Relaxed structures from a DFT study of Ta on Hf's site at the coherent twin boundary through the cations on (111) in HfN (Fm-3m)

They can include metastable forms and reference structures, such as a clean host or a free molecule. Learned potentials proposed many of the starting structures, and made any amorphous part.

A guest at one site (Hf125N126Ta), relaxed in r2SCAN:
252
Lattice="9.6 0 0 -4.8 8.3139 0 0 0 36.7369" pbc="T T T"
Hf -0.01 3.701 1.241
Hf 6.41 3.701 1.241
Hf -1.6 6.455 1.241
Hf 1.585 0.915 1.252
Hf 4.815 0.915 1.252
Hf 8 0.911 1.252
Hf 3.2 3.712 1.252
Hf 1.611 6.473 1.252
Hf 4.789 6.473 1.252
N 3.2 1.848 2.525
N 0.011 1.864 2.55
N 6.389 1.864 2.55
N -1.6 4.619 2.569
N 1.591 4.602 2.55
N 4.809 4.602 2.55
N -3.181 7.391 2.55
N -0.019 7.391 2.55
N 3.2 7.39 2.568
Hf 0.005 0.003 3.843
Hf 6.395 0.003 3.843
Hf 8 2.753 3.845
Hf 3.2 5.537 3.843
Hf 0.016 5.552 3.845
Hf 6.384 5.552 3.845
Hf 3.2 0.031 3.89
Hf 1.627 2.756 3.89
Hf 4.773 2.756 3.89
N 1.544 0.891 5.17
N 4.856 0.891 5.17
N 8 0.93 5.189
N -0.007 3.699 5.176
N 6.407 3.699 5.176
N 3.2 3.76 5.17
N -1.6 6.459 5.176
N 1.595 6.463 5.189
N 4.805 6.463 5.189
Ta 3.2 1.848 6.315
Hf 0.028 1.851 6.484
Hf 6.372 1.851 6.484
Hf -1.6 4.619 6.489
Hf 1.611 4.593 6.484
Hf 4.789 4.593 6.484
Hf -3.183 7.412 6.484
Hf -0.017 7.412 6.484
Hf 3.2 7.39 6.463
N 0.003 0.002 7.728
N 3.2 0.04 7.727
N 6.397 0.002 7.728
N 1.635 2.751 7.727
N 4.765 2.751 7.727
N 8 2.76 7.722
N 0.01 5.548 7.722
N 3.2 5.539 7.728
N 6.39 5.548 7.722
Hf 1.609 0.929 9.115
Hf 4.791 0.929 9.115
Hf 8 0.922 9.118
Hf -0.005 3.698 9.121
Hf 3.2 3.685 9.115
Hf 6.405 3.698 9.121
Hf -1.6 6.461 9.121
Hf 1.602 6.467 9.118
Hf 4.798 6.467 9.118
N 0 0 10.509
N 6.4 0 10.509
N -1.6 2.776 10.508
N 1.594 2.775 10.507
N 4.806 2.775 10.507
N -3.196 5.54 10.508
N -0.004 5.54 10.508
N 3.2 5.543 10.509
N -1.6 8.306 10.507
Hf 0.002 1.846 11.762
Hf 3.2 1.848 11.761
Hf 6.399 1.846 11.762
Hf -1.6 4.619 11.782
Hf 1.602 4.619 11.762
Hf 4.798 4.619 11.762
Hf -3.201 7.392 11.762
Hf 0.001 7.392 11.762
Hf 3.2 7.39 11.772
N 1.603 0.925 13.062
N 4.797 0.925 13.062
N 8 0.927 13.058
N 0.003 3.693 13.058
N 3.2 3.692 13.062
N 6.397 3.693 13.058
N -1.6 6.47 13.058
N 1.598 6.465 13.058
N 4.802 6.465 13.058
Hf 6.401 -0.001 14.39
Hf 9.599 -0.001 14.39
Hf 1.596 2.774 14.392
Hf 4.804 2.774 14.392
Hf 8 2.769 14.392
Hf 0.002 5.544 14.392
Hf 3.2 5.544 14.39
Hf 6.398 5.544 14.392
Hf -1.6 8.309 14.392
N 0.001 1.846 15.697
N 3.2 1.848 15.69
N 6.399 1.846 15.697
N -1.6 4.619 15.696
N 1.602 4.619 15.697
N 4.798 4.619 15.697
N -3.201 7.392 15.697
N 0.001 7.392 15.697
N 3.2 7.39 15.698
Hf 1.602 0.925 16.993
Hf 4.798 0.925 16.993
Hf 8 0.926 16.991
Hf 0 3.695 16.993
Hf 3.2 3.693 16.993
Hf 6.4 3.695 16.993
Hf -1.6 6.467 16.993
Hf 1.598 6.465 16.991
Hf 4.802 6.465 16.991
N 3.2 -0.001 18.304
N -1.6 2.772 18.304
N 1.599 2.772 18.304
N 4.801 2.772 18.304
N -3.2 5.542 18.304
N 0 5.542 18.304
N 3.2 5.544 18.301
N 1.602 8.313 18.301
N 4.799 8.313 18.301
Hf 0 1.845 19.614
Hf 3.2 1.848 19.612
Hf 6.4 1.845 19.614
Hf -1.6 4.619 19.612
Hf 1.602 4.62 19.614
Hf 4.798 4.62 19.614
Hf -3.202 7.391 19.614
Hf 0.002 7.391 19.614
Hf 3.2 7.39 19.615
N 1.602 0.925 20.911
N 4.798 0.925 20.911
N 8 0.926 20.911
N -0.001 3.695 20.908
N 3.2 3.693 20.911
N 6.401 3.695 20.908
N -1.6 6.466 20.908
N 1.598 6.465 20.911
N 4.802 6.465 20.911
Hf 6.401 -0.001 22.214
Hf 9.599 -0.001 22.214
Hf -1.6 2.773 22.217
Hf 1.599 2.772 22.216
Hf 4.801 2.772 22.216
Hf -3.199 5.542 22.217
Hf -0.001 5.542 22.217
Hf 3.2 5.544 22.214
Hf -1.6 8.313 22.216
N 0.001 1.845 23.547
N 3.2 1.848 23.546
N 6.399 1.845 23.547
N -1.6 4.619 23.547
N 1.603 4.619 23.547
N 4.797 4.619 23.547
N -3.201 7.392 23.547
N 0.001 7.392 23.547
N 3.2 7.39 23.548
Hf 1.6 0.924 24.842
Hf 4.8 0.924 24.842
Hf 8 0.925 24.838
Hf -0.001 3.696 24.837
Hf 3.2 3.695 24.842
Hf 6.401 3.696 24.837
Hf -1.6 6.465 24.837
Hf 1.599 6.466 24.838
Hf 4.801 6.466 24.838
N 6.401 -0.001 26.099
N 9.599 -0.001 26.099
N -1.6 2.771 26.102
N 1.598 2.772 26.099
N 4.802 2.772 26.099
N -3.2 5.543 26.102
N 0 5.543 26.102
N 3.2 5.544 26.099
N -1.6 8.312 26.099
Hf 0.001 1.848 27.491
Hf 3.2 1.848 27.49
Hf 6.399 1.848 27.491
Hf -1.6 4.619 27.491
Hf 1.601 4.618 27.491
Hf 4.799 4.618 27.491
Hf -3.199 7.391 27.491
Hf -0.001 7.391 27.491
Hf 3.2 7.39 27.492
N 0.002 0.001 28.881
N 3.2 0.004 28.881
N 6.398 0.001 28.881
N -1.6 2.77 28.885
N 1.603 2.77 28.881
N 4.797 2.77 28.881
N -3.201 5.543 28.885
N 0.001 5.543 28.885
N 3.2 5.54 28.881
Hf 1.598 0.923 30.148
Hf 4.802 0.923 30.148
Hf 8 0.918 30.141
Hf 0.002 3.694 30.136
Hf 3.2 3.697 30.148
Hf 6.398 3.694 30.136
Hf -1.6 6.469 30.136
Hf 1.605 6.469 30.141
Hf 4.795 6.469 30.141
N 3.2 1.848 31.425
N -0.002 1.857 31.435
N 6.402 1.857 31.435
N -1.6 4.619 31.437
N 1.591 4.616 31.435
N 4.809 4.616 31.435
N -3.193 7.384 31.435
N -0.007 7.384 31.435
N 3.2 7.39 31.435
Hf 3.2 0.013 32.77
Hf 6.401 -0.001 32.761
Hf 9.599 -0.001 32.761
Hf 1.612 2.765 32.77
Hf 4.788 2.765 32.77
Hf 8 2.764 32.768
Hf 0.006 5.546 32.768
Hf 3.2 5.544 32.761
Hf 6.394 5.546 32.768
N 1.591 0.919 34.076
N 4.809 0.919 34.076
N 8 0.919 34.077
N -0.006 3.698 34.06
N 3.2 3.706 34.076
N 6.406 3.698 34.06
N -1.6 6.46 34.06
N 1.604 6.469 34.077
N 4.796 6.469 34.077
Hf 3.2 1.848 35.359
Hf 0.002 1.858 35.368
Hf 6.398 1.858 35.368
Hf -1.6 4.619 35.38
Hf 1.592 4.612 35.368
Hf 4.808 4.612 35.368
Hf -3.19 7.386 35.368
Hf -0.01 7.386 35.368
Hf 3.2 7.39 35.377
N 0.002 0.001 36.664
N 3.2 0.009 36.688
N 6.398 0.001 36.664
N 1.608 2.767 36.688
N 4.792 2.767 36.688
N 8 2.758 36.681
N 0.012 5.549 36.681
N 3.2 5.54 36.664
N 6.388 5.549 36.681

A guest at one site (Hf125N126Ta), relaxed in r2SCAN:
252
Lattice="9.6 0 0 -4.8 8.3139 0 0 0 36.7369" pbc="T T T"
Hf 4.8 0.919 1.247
Hf 0 3.718 1.246
Hf 3.196 3.697 1.247
Hf 6.404 3.697 1.247
Hf -1.58 6.455 1.246
Hf 1.58 6.455 1.246
Hf 1.598 0.923 1.26
Hf 8.002 0.923 1.26
Hf 4.8 6.468 1.26
N 0 1.842 2.53
N -3.205 7.393 2.53
N 3.205 7.393 2.53
N 3.201 1.848 2.553
N 6.4 1.848 2.553
N -1.616 4.609 2.562
N 1.616 4.609 2.562
N 4.8 4.618 2.553
N 0 7.409 2.562
Hf -1.579 2.747 3.844
Hf 1.579 2.747 3.844
Hf 4.8 2.771 3.849
Hf 0 5.543 3.833
Hf -3.211 5.573 3.844
Hf 3.211 5.573 3.844
Hf -1.632 8.308 3.844
Hf 1.632 8.308 3.844
Ta 0 0 3.903
N 1.636 0.944 5.183
N 4.8 0.919 5.169
N 7.964 0.944 5.183
N 0 3.703 5.178
N 3.196 3.698 5.169
N 6.404 3.698 5.169
N 4.8 6.425 5.183
N -1.593 6.463 5.178
N 1.593 6.463 5.178
Hf 0 1.825 6.435
Hf -3.22 7.402 6.435
Hf 3.22 7.402 6.435
Hf 3.195 1.845 6.486
Hf 6.405 1.845 6.486
Hf -1.604 4.617 6.475
Hf 1.604 4.617 6.475
Hf 4.8 4.625 6.486
Hf 0 7.395 6.475
N 0 0 7.731
N -1.59 2.766 7.724
N 1.59 2.766 7.724
N 4.8 2.771 7.717
N 0 5.543 7.722
N -3.199 5.553 7.724
N 3.199 5.553 7.724
N -1.609 8.308 7.724
N 1.609 8.308 7.724
Hf 1.6 0.924 9.115
Hf 4.8 0.921 9.118
Hf 8 0.924 9.115
Hf 0 3.696 9.116
Hf 3.197 3.697 9.118
Hf 6.403 3.697 9.118
Hf -1.6 6.466 9.116
Hf 1.6 6.466 9.116
Hf 4.8 6.467 9.115
N 0 0 10.51
N 3.201 0.003 10.508
N 6.399 0.003 10.508
N 1.603 2.771 10.508
N 4.8 2.771 10.504
N 7.997 2.771 10.508
N 0 5.543 10.507
N 3.202 5.54 10.508
N 6.398 5.54 10.508
Hf 0 1.848 11.764
Hf 3.2 1.848 11.772
Hf 6.4 1.848 11.772
Hf -1.599 4.619 11.768
Hf 1.599 4.619 11.768
Hf 4.8 4.619 11.772
Hf -3.199 7.39 11.764
Hf 0 7.389 11.768
Hf 3.199 7.39 11.764
N 1.598 0.922 13.06
N 4.8 0.923 13.059
N 8.002 0.922 13.06
N 0 3.693 13.06
N 3.199 3.696 13.059
N 6.401 3.696 13.059
N -1.602 6.467 13.06
N 1.602 6.467 13.06
N 4.8 6.469 13.06
Hf 0 0 14.393
Hf 3.201 0.001 14.391
Hf 6.399 0.001 14.391
Hf -1.601 2.772 14.391
Hf 1.601 2.772 14.391
Hf 4.8 2.771 14.391
Hf -3.2 5.541 14.391
Hf 0 5.543 14.389
Hf 3.2 5.541 14.391
N 0 1.849 15.695
N 3.2 1.847 15.697
N 6.4 1.847 15.697
N -1.599 4.619 15.697
N 1.599 4.619 15.697
N 4.8 4.619 15.697
N -3.199 7.39 15.695
N 0 7.389 15.697
N 3.199 7.39 15.695
Hf 1.599 0.923 16.993
Hf 4.8 0.925 16.994
Hf 8.001 0.923 16.993
Hf 0 3.694 16.994
Hf 3.201 3.695 16.994
Hf 6.399 3.695 16.994
Hf -1.601 6.467 16.994
Hf 1.601 6.467 16.994
Hf 4.8 6.468 16.993
N 0 0 18.306
N 3.2 0.001 18.304
N 6.4 0.001 18.304
N 1.601 2.771 18.304
N 4.8 2.771 18.305
N 7.999 2.771 18.304
N 0 5.543 18.301
N 3.201 5.542 18.304
N 6.399 5.542 18.304
Hf 0 1.849 19.614
Hf 3.2 1.847 19.614
Hf 6.4 1.847 19.614
Hf -1.598 4.62 19.614
Hf 1.598 4.62 19.614
Hf 4.8 4.619 19.614
Hf -3.199 7.389 19.614
Hf 0 7.387 19.614
Hf 3.199 7.389 19.614
N 1.599 0.923 20.911
N 4.8 0.924 20.909
N 8.001 0.923 20.911
N 0 3.693 20.913
N 3.2 3.695 20.909
N 6.4 3.695 20.909
N -1.601 6.467 20.913
N 1.601 6.467 20.913
N 4.8 6.467 20.911
Hf 0 0 22.217
Hf 3.201 0.001 22.216
Hf 6.399 0.001 22.216
Hf 1.602 2.771 22.216
Hf 4.8 2.771 22.219
Hf 7.998 2.771 22.216
Hf 0 5.543 22.214
Hf 3.201 5.541 22.216
Hf 6.399 5.541 22.216
N 0 1.848 23.547
N 3.198 1.847 23.548
N 6.402 1.847 23.548
N -1.598 4.62 23.548
N 1.598 4.62 23.548
N 4.8 4.621 23.548
N -3.2 7.39 23.547
N 0 7.388 23.548
N 3.2 7.39 23.547
Hf 1.6 0.924 24.842
Hf 4.8 0.924 24.838
Hf 8 0.924 24.842
Hf 0 3.695 24.841
Hf 3.2 3.695 24.838
Hf 6.4 3.695 24.838
Hf -1.6 6.466 24.841
Hf 1.6 6.466 24.841
Hf 4.8 6.466 24.842
N 0 0 26.099
N 3.201 0 26.1
N 6.399 0 26.1
N -1.601 2.772 26.1
N 1.601 2.772 26.1
N 4.8 2.771 26.102
N -3.2 5.541 26.1
N 0 5.543 26.1
N 3.2 5.541 26.1
Hf 0 1.847 27.491
Hf 3.2 1.847 27.491
Hf 6.4 1.847 27.491
Hf -1.6 4.619 27.491
Hf 1.6 4.619 27.491
Hf 4.8 4.619 27.491
Hf -3.2 7.39 27.491
Hf 0 7.39 27.491
Hf 3.2 7.39 27.491
N 0 0 28.879
N 3.197 0 28.883
N 6.403 0 28.883
N -1.599 2.769 28.883
N 1.599 2.769 28.883
N 4.8 2.771 28.886
N -3.201 5.545 28.883
N 0 5.543 28.881
N 3.201 5.545 28.883
Hf 1.598 0.922 30.146
Hf 4.8 0.919 30.137
Hf 8.002 0.922 30.146
Hf 0 3.699 30.145
Hf 3.196 3.697 30.137
Hf 6.404 3.697 30.137
Hf -1.597 6.465 30.145
Hf 1.597 6.465 30.145
Hf 4.8 6.469 30.146
N 0 1.848 31.431
N 3.207 1.851 31.435
N 6.393 1.851 31.435
N -1.607 4.615 31.437
N 1.607 4.615 31.437
N 4.8 4.611 31.435
N -3.2 7.39 31.431
N 0 7.399 31.437
N 3.2 7.39 31.431
Hf 0 0 32.77
Hf -1.594 2.768 32.768
Hf 1.594 2.768 32.768
Hf 4.8 2.771 32.775
Hf -3.2 5.55 32.768
Hf 0 5.543 32.753
Hf 3.2 5.55 32.768
Hf -1.606 8.31 32.768
Hf 1.606 8.31 32.768
N 1.605 0.927 34.074
N 4.8 0.918 34.064
N 7.995 0.927 34.074
N 0 3.703 34.077
N 3.195 3.698 34.064
N 6.405 3.698 34.064
N -1.593 6.462 34.077
N 1.593 6.462 34.077
N 4.8 6.461 34.074
Hf 0 1.841 35.365
Hf 3.206 1.851 35.366
Hf 6.394 1.851 35.366
Hf -1.607 4.615 35.375
Hf 1.607 4.615 35.375
Hf 4.8 4.612 35.366
Hf -3.206 7.393 35.365
Hf 0 7.398 35.375
Hf 3.206 7.393 35.365
N 0 0 36.688
N -1.593 2.764 36.681
N 1.593 2.764 36.681
N 4.8 2.771 36.685
N 0 5.543 36.659
N -3.203 5.552 36.681
N 3.203 5.552 36.681
N -1.61 8.312 36.681
N 1.61 8.312 36.681

A guest at one site (Hf125N126Ta), relaxed in r2SCAN:
252
Lattice="9.6 0 0 -4.8 8.3139 0 0 0 36.7369" pbc="T T T"
Hf 1.6 0.924 1.246
Hf 4.8 0.923 1.25
Hf 8 0.923 1.25
Hf 0.001 3.695 1.25
Hf 3.199 3.695 1.25
Hf 6.4 3.695 1.249
Hf -1.599 6.467 1.25
Hf 1.6 6.466 1.245
Hf 4.799 6.467 1.25
N -0.001 1.848 2.544
N 3.201 1.848 2.544
N 6.4 1.846 2.544
N -1.598 4.62 2.544
N 1.6 4.62 2.546
N 4.798 4.62 2.544
N -3.2 7.389 2.544
N 0.001 7.389 2.546
N 3.199 7.389 2.546
Hf 0.003 0.002 3.852
Hf 3.197 0.002 3.852
Hf 6.4 0 3.857
Hf 1.6 2.768 3.852
Hf 4.802 2.773 3.853
Hf 7.998 2.773 3.853
Hf 0 5.543 3.857
Hf 3.2 5.543 3.857
Hf 6.4 5.54 3.853
N 1.6 0.924 5.187
N 4.8 0.922 5.182
N 8.001 0.922 5.182
N 0.002 3.695 5.182
N 3.198 3.695 5.182
N 6.4 3.695 5.185
N -1.599 6.468 5.182
N 1.6 6.466 5.192
N 4.799 6.468 5.182
Hf -0.001 1.848 6.464
Hf 3.201 1.848 6.464
Hf 6.4 1.848 6.472
Hf -1.6 4.619 6.472
Hf 1.6 4.621 6.473
Hf 4.8 4.619 6.472
Hf -3.2 7.389 6.464
Hf 0.001 7.389 6.473
Hf 3.199 7.389 6.473
N 0.02 0.012 7.747
N 3.18 0.012 7.747
N 6.4 0.005 7.735
N 1.6 2.748 7.747
N -1.593 2.767 7.738
N 4.793 2.767 7.738
N -0.004 5.54 7.735
N 3.204 5.54 7.735
N -3.2 5.551 7.738
Ta 1.6 0.924 9.122
Hf 4.783 0.925 9.122
Hf 8.017 0.925 9.122
Hf 0.008 3.68 9.122
Hf 3.192 3.68 9.122
Hf 6.4 3.695 9.122
Hf -1.609 6.481 9.122
Hf 1.6 6.466 9.122
Hf 4.809 6.481 9.122
N 0.02 0.012 10.498
N 3.18 0.012 10.498
N 6.4 0.005 10.509
N 1.6 2.748 10.498
N -1.593 2.767 10.507
N 4.793 2.767 10.507
N -0.004 5.54 10.509
N 3.204 5.54 10.509
N -3.2 5.551 10.507
Hf -0.001 1.848 11.781
Hf 3.201 1.848 11.781
Hf 6.4 1.848 11.773
Hf -1.6 4.619 11.773
Hf 1.6 4.621 11.772
Hf 4.8 4.619 11.773
Hf -3.2 7.389 11.781
Hf 0.002 7.389 11.772
Hf 3.198 7.389 11.772
N 1.6 0.924 13.058
N 4.799 0.922 13.062
N 8.001 0.922 13.062
N 0.002 3.695 13.062
N 3.198 3.695 13.062
N 6.4 3.695 13.06
N -1.599 6.468 13.062
N 1.6 6.466 13.053
N 4.799 6.468 13.062
Hf 0.003 0.002 14.392
Hf 3.197 0.002 14.392
Hf 6.4 0 14.388
Hf 1.6 2.768 14.392
Hf 4.803 2.773 14.392
Hf 7.998 2.773 14.392
Hf 0 5.543 14.388
Hf 3.2 5.543 14.388
Hf 6.4 5.54 14.392
N -0.001 1.848 15.7
N 3.201 1.848 15.7
N 6.4 1.846 15.701
N -1.598 4.62 15.701
N 1.6 4.62 15.699
N 4.798 4.62 15.701
N -3.2 7.389 15.7
N 0.001 7.389 15.699
N 3.199 7.389 15.699
Hf 1.6 0.924 16.998
Hf 4.8 0.923 16.995
Hf 8 0.923 16.995
Hf 0.001 3.695 16.995
Hf 3.199 3.695 16.995
Hf 6.4 3.695 16.996
Hf -1.6 6.467 16.995
Hf 1.6 6.466 17
Hf 4.8 6.467 16.995
N 0 0 18.305
N 3.2 0 18.305
N 6.4 0.001 18.304
N -1.601 2.772 18.304
N 1.6 2.771 18.305
N 4.801 2.772 18.304
N -3.2 5.542 18.304
N -0.001 5.542 18.304
N 3.201 5.542 18.304
Hf -0.001 1.848 19.615
Hf 3.201 1.848 19.615
Hf 6.4 1.847 19.615
Hf -1.6 4.619 19.615
Hf 1.6 4.62 19.614
Hf 4.8 4.619 19.615
Hf -3.2 7.389 19.615
Hf 0.001 7.39 19.614
Hf 3.199 7.39 19.614
N 1.6 0.924 20.911
N 4.799 0.923 20.912
N 8.001 0.923 20.912
N 0.001 3.695 20.912
N 3.199 3.695 20.912
N 6.4 3.695 20.912
N -1.6 6.467 20.912
N 1.6 6.466 20.914
N 4.8 6.467 20.912
Hf 0 0 22.218
Hf 3.2 0 22.218
Hf 6.4 0.001 22.218
Hf -1.6 2.771 22.217
Hf 1.6 2.771 22.218
Hf 4.8 2.771 22.217
Hf -3.2 5.543 22.217
Hf -0.001 5.542 22.218
Hf 3.201 5.542 22.218
N -0.002 1.848 23.547
N 3.202 1.848 23.547
N 6.4 1.847 23.549
N -1.6 4.619 23.549
N 1.6 4.619 23.547
N 4.8 4.619 23.549
N -3.2 7.388 23.547
N 0 7.39 23.547
N 3.2 7.39 23.547
Hf 1.6 0.924 24.837
Hf 4.799 0.923 24.841
Hf 8.001 0.923 24.841
Hf 0.001 3.694 24.841
Hf 3.199 3.694 24.841
Hf 6.4 3.695 24.839
Hf -1.6 6.467 24.841
Hf 1.6 6.466 24.84
Hf 4.8 6.467 24.841
N 0 0 26.101
N 3.2 0 26.101
N 6.4 0.001 26.1
N -1.6 2.771 26.1
N 1.6 2.771 26.101
N 4.8 2.771 26.1
N -3.2 5.543 26.1
N -0.001 5.542 26.1
N 3.201 5.542 26.1
Hf 0 1.847 27.491
Hf 3.2 1.847 27.491
Hf 6.4 1.848 27.491
Hf -1.6 4.619 27.491
Hf 1.6 4.619 27.491
Hf 4.8 4.619 27.491
Hf -3.2 7.391 27.491
Hf 0 7.39 27.491
Hf 3.2 7.39 27.491
N 0 0 28.881
N 3.2 0 28.881
N 6.4 0.001 28.881
N -1.6 2.771 28.881
N 1.6 2.771 28.881
N 4.8 2.771 28.881
N -3.2 5.543 28.881
N -0.001 5.542 28.881
N 3.201 5.542 28.881
Hf 1.6 0.924 30.144
Hf 4.799 0.923 30.141
Hf 8.001 0.923 30.141
Hf 0.001 3.694 30.141
Hf 3.199 3.694 30.141
Hf 6.4 3.695 30.142
Hf -1.6 6.467 30.141
Hf 1.6 6.466 30.142
Hf 4.8 6.467 30.141
N -0.002 1.848 31.435
N 3.202 1.848 31.435
N 6.4 1.847 31.433
N -1.6 4.619 31.433
N 1.6 4.619 31.434
N 4.8 4.619 31.433
N -3.2 7.388 31.435
N 0 7.39 31.434
N 3.2 7.39 31.434
Hf 0 0 32.763
Hf 3.2 0 32.763
Hf 6.4 0.001 32.764
Hf -1.6 2.771 32.765
Hf 1.6 2.771 32.763
Hf 4.8 2.771 32.765
Hf -3.2 5.543 32.765
Hf -0.001 5.542 32.764
Hf 3.201 5.542 32.764
N 1.6 0.924 34.071
N 4.799 0.923 34.07
N 8.001 0.923 34.07
N 0.001 3.695 34.07
N 3.199 3.695 34.07
N 6.4 3.695 34.07
N -1.6 6.467 34.07
N 1.6 6.466 34.068
N 4.8 6.467 34.07
Hf -0.001 1.848 35.367
Hf 3.201 1.848 35.367
Hf 6.4 1.847 35.366
Hf -1.6 4.619 35.366
Hf 1.6 4.62 35.368
Hf 4.8 4.619 35.366
Hf -3.2 7.389 35.367
Hf 0.001 7.39 35.368
Hf 3.199 7.39 35.368
N 0 0 36.676
N 3.2 0 36.676
N 6.4 0.001 36.677
N -1.601 2.772 36.678
N 1.6 2.771 36.676
N 4.801 2.772 36.678
N -3.2 5.542 36.678
N -0.001 5.542 36.677
N 3.201 5.542 36.677
